First-principles data

Task: estimate the r2SCAN+rVV10 result for LuWN<sub>3</sub> (#31) (spin-paired calculation).
Answer: E<sub>form</sub> -1.23 eV/atom

Task: estimate the r2SCAN+rVV10 result for BaPtSi<sub>3</sub> (#107).
Answer: E<sub>form</sub> -0.66 eV/atom

Q: What does r²SCAN give for W<sub>2</sub>RuB<sub>2</sub> (#65)?
A: The E<sub>form</sub> is -0.25 eV/atom.

Task: estimate the r²SCAN result for CaIr<sub>2</sub>In (#51).
Answer: E<sub>form</sub> -0.33 eV/atom

Task: estimate the r²SCAN result for Mn<sub>4</sub>O(CN<sub>2</sub>)<sub>3</sub> (#5).
Answer: E<sub>form</sub> -0.51 eV/atom

Q: What does r2SCAN+rVV10 give for AgAuBr<sub>3</sub>Cl (#9)?
A: The E<sub>form</sub> is -0.36 eV/atom.

Q: What does PBE give for Chevrel-phase PbMo<sub>6</sub>S<sub>8</sub>?
A: The E<sub>form</sub> is -0.69 eV/atom.

Q: What does r²SCAN give for Li5Ir2Ga2 (P-3m1)?
A: The E<sub>form</sub> is -0.38 eV/atom.

Q: What does PBE give for CsHg2AlTe4 (I-42d)?
A: The E<sub>form</sub> is -0.48 eV/atom.

Task: estimate the r2SCAN+rVV10 result for Cs<sub>2</sub>Tl<sub>3</sub>I<sub>7</sub> (#123).
Answer: E<sub>form</sub> -0.92 eV/atom

Task: estimate the r2SCAN+D3 result for CaCO<sub>3</sub>·6H<sub>2</sub>O (#15).
Answer: E<sub>form</sub> -1.37 eV/atom

Q: What does r²SCAN give for Li<sub>2</sub>SnSeS<sub>2</sub> (#36)?
A: The E<sub>form</sub> is -1.02 eV/atom.

Q: What does r2SCAN+rVV10 give for As<sub>2</sub>O<sub>3</sub> (#43)?
A: The E<sub>form</sub> is -1.27 eV/atom.
Experiment gives As2O3 (phase not stated) a formation enthalpy of -157 kcal/mol (298 K).

Q: What does PBE give for RbNbTe<sub>2</sub> (#194)?
A: The E<sub>form</sub> is -0.61 eV/atom.

Task: estimate the r2SCAN+rVV10 result for Bi<sub>2</sub>AcO<sub>4</sub>I (#123).
Answer: E<sub>form</sub> -2.08 eV/atom

Q: What does r²SCAN give for TlPbLaSe<sub>6</sub> (#97)?
A: The E<sub>form</sub> is -0.88 eV/atom.

Q: What does r²SCAN give for KCuScSe<sub>3</sub> (#63)?
A: The E<sub>form</sub> is -1.29 eV/atom.

Task: estimate the r2SCAN+rVV10 result for HgTi<sub>4</sub>TaF<sub>4</sub> (#8).
Answer: E<sub>form</sub> -1.95 eV/atom

Q: What does r²SCAN give for BaIrBiF (P4/nmm)?
A: The E<sub>form</sub> is -1.72 eV/atom.

Q: What does r²SCAN give for Mg<sub>9</sub>Pt<sub>4</sub>Ge (#194)?
A: The E<sub>form</sub> is -0.66 eV/atom.

Task: estimate the r2SCAN+rVV10 result for BrCl (#63) (spin-paired calculation).
Answer: E<sub>form</sub> -0.13 eV/atom

Q: What does PBE give for NaCu<sub>2</sub>CrCl<sub>6</sub> (#148)?
A: The E<sub>form</sub> is -1.00 eV/atom.

Q: What does PBE give for fluorite-type ScH<sub>2</sub>?
A: The E<sub>form</sub> is -0.67 eV/atom.
In the lab, ScH2 (Fm-3m) shows a formation enthalpy of -48 kcal/mol (from dissociation pressures).

Q: What does PBE give for Li<sub>2</sub>MnTeO<sub>6</sub> (#146)?
A: The E<sub>form</sub> is -1.51 eV/atom.